| Crystal | Space group | Functional | Reflectance R at λ = 589 nm [%] | Refractive index n (λ = 589 nm) | Extinction coefficient at 589 nm | Refractive index n (λ = 193 nm) | Extinction coefficient at 193 nm |
|---|---|---|---|---|---|---|---|
| tetragonal PbSSnTe | I-4m2, #119 | r2SCAN | 59.22 | 5.031 | 3.601 | 1.093 | 1.433 |